Calculated properties

1. amorphous HfO2 with 6.7 OH per nm², reaction [C6H5O3P]H* + Hf(NMe2)4 → [C6H5O3P]Hf(NMe2)3* + HNMe2 (Hf(NMe2)4 = tetrakis(dimethylamido)hafnium) at a full inhibitor layer of phenylphosphonic acid (bound by PhPO3H2 + OH* → PC6H5O3* + H* + H2O; 3.3 per nm²), less one molecule per cell,, 1.19 nm² cell, gas at 10 Pa: transition-state theory on HSE06-D3(BJ)//r²SCAN+rVV10 (remark: not checked against measurements; an upper limit; one patch of a glass that a learned potential made; the reference layer relaxed to a lower form; with estimated vibrations) log10 of the site-normalized net reaction rate in s⁻¹ at 150 °C, with competing channels neglected 4.1, log10 of the site-normalized net reaction rate in s⁻¹ at 250 °C, with competing channels neglected 4.1, log10 of the site-normalized net reaction rate in s⁻¹ at 350 °C, with competing channels neglected 4.0